When As2Se3 [R-3m] is calculated with HSE06+D3, the magnetization M is 0.00 μB per atom.
We ran r²SCAN on cubic BiNiSe [P2₁3, No. 198] (remark: the magnetic order is undecided) and found that its magnetization M is 0.04 μB per atom.
When cubic BaSrMo₂O₆ [Fm3̄m, No. 225] is calculated with r²SCAN, the magnetization M is 0.00 μB per atom.
We ran r²SCAN+rVV10 on Tl2MnCl4 [P21/m] and found that its magnetization M is 0.00 μB per atom.
When WSiO5 [C2/c] is calculated with HSE06, the magnetization M is 0.00 μB per atom.
We ran r²SCAN on rhombohedral SmAg₃Se₃ [R3̄, No. 148] (remark: 4f moments left out) and found that its magnetization M is 0.00 μB per atom.
When rhombohedral Pt₂Te₃ [R3̄m, No. 166] is calculated with LDA, the magnetization M is 0.00 μB per atom.
We ran r²SCANh on rhombohedral Sr₃Nb₂O₈ [R3̄m, No. 166] and found that its magnetization M is 0.00 μB per atom.
When orthorhombic Ga₄Sb₂O₉ [Pbam, No. 55] is calculated with r²SCAN, the magnetization M is 0.00 μB per atom.
We ran r²SCAN on YCu2P2 [P-3m1] and found that its magnetization M is 0.00 μB per atom.
We ran r²SCAN on monoclinic PdAu₂Pb₂ [C2/c, No. 15] and found that its magnetization M is 0.00 μB per atom.
When rhombohedral MgMn(CO₃)₂ [R3̄, No. 148] is calculated with r²SCAN+U, the magnetization M is 0.00 μB per atom.